Simulation summary

N12-SX predicts that a (11-20)-oriented YAlCO surface (#186) (6.9 Å film) has a theoretical smallest direct gap of 2.307 eV.

HSE06 predicts that In$_{5}$PAs$_{2}$Sb$_{2}$ (#44) has a theoretical smallest direct gap of 0.277 eV.

HSEsol predicts that a (010) slab of indium gallium aluminum antimonide InGaAl₃Sb₅ (Imm2) (film thickness 8.8 Å) has a theoretical smallest direct gap of 1.326 eV.

HISS predicts that a (001)-oriented AcBr$_{2}$I surface (#63) (9.5 Å film) has a theoretical smallest direct gap of 4.677 eV.